[r2SCAN+rVV10] ferroelectric o-phase (Pca21) HfO₂ (001) layer between two grounded V (110) contacts, 8 cation planes thick, bcc V strained to fit the film, abrupt single-domain model, polarization counted from cubic fluorite, at the interface that the polarization points toward (remark: not checked against measurements): areal density of contacts from the film's O to the electrode's V = 19.1 per nm², shortest length of contacts from the film's O to the electrode's V = 1.91 Å, mean length of contacts from the film's O to the electrode's V = 2.10 Å, areal density of contacts from the film's Hf to the electrode's V = 34.4 per nm², shortest length of contacts from the film's Hf to the electrode's V = 2.61 Å, mean length of contacts from the film's Hf to the electrode's V = 3.22 Å
[r2SCAN+rVV10] a shorted capacitor of polar (Pca21) Hf0.5Zr0.5O2 (001) between V-ended VN(111) electrodes, 8 cation planes thick, ordered alloy, rock-salt VN strained to fit the film, abrupt single-domain model, polarization counted from cubic fluorite, at the interface that the polarization points toward (remark: not checked against measurements): areal density of contacts from the film's O to the electrode's V = 10.1 per nm², shortest length of contacts from the film's O to the electrode's V = 1.97 Å, mean length of contacts from the film's O to the electrode's V = 2.05 Å, areal density of contacts from the film's Zr to the electrode's V = 12.6 per nm², shortest length of contacts from the film's Zr to the electrode's V = 2.73 Å, mean length of contacts from the film's Zr to the electrode's V = 3.14 Å
[r2SCAN+rVV10] polar Pca2_1 HfO₂(001) slab between the V faces of two VN(111) electrodes shorted together, 8 cation planes thick, rock-salt VN strained to fit the film, abrupt single-domain model, polarization counted from cubic fluorite, at the interface that the polarization points away from (remark: not checked against measurements): areal density of contacts from the film's O to the electrode's V = 22.9 per nm², shortest length of contacts from the film's O to the electrode's V = 2.00 Å, mean length of contacts from the film's O to the electrode's V = 2.17 Å, areal density of contacts from the film's Hf to the electrode's V = 25.5 per nm², shortest length of contacts from the film's Hf to the electrode's V = 2.84 Å, mean length of contacts from the film's Hf to the electrode's V = 3.39 Å
[r2SCAN+rVV10] tetragonal (P4mm) PbTiO₃(001) sandwiched between short-circuited V(001) electrodes, 16 cation planes thick, ending in TiO2 below and PbO above, bcc V strained to fit the film, abrupt single-domain model, polarized away from the top interface, at the interface that the polarization points away from (remark: not checked against measurements; the electrode is strained by up to 7.9%): areal density of contacts from the film's O to the electrode's V = 6.6 per nm², shortest length of contacts from the film's O to the electrode's V = 1.75 Å, mean length of contacts from the film's O to the electrode's V = 1.75 Å, areal density of contacts from the film's Pb to the electrode's V = 33.2 per nm², shortest length of contacts from the film's Pb to the electrode's V = 2.79 Å, mean length of contacts from the film's Pb to the electrode's V = 3.38 Å
[r2SCAN+rVV10] a shorted capacitor of tetragonal (P4mm) KNbO3 (001) between V(001) electrodes, 17 cation planes thick, ending in NbO2, bcc V strained to fit the film, abrupt single-domain model, at the interface that the polarization points toward (remark: not checked against measurements; the electrode is strained by up to 5.8%): areal density of contacts from the film's O to the electrode's V = 12.7 per nm², shortest length of contacts from the film's O to the electrode's V = 1.96 Å, mean length of contacts from the film's O to the electrode's V = 1.96 Å, areal density of contacts from the film's Nb to the electrode's V = 31.7 per nm², shortest length of contacts from the film's Nb to the electrode's V = 2.77 Å, mean length of contacts from the film's Nb to the electrode's V = 2.89 Å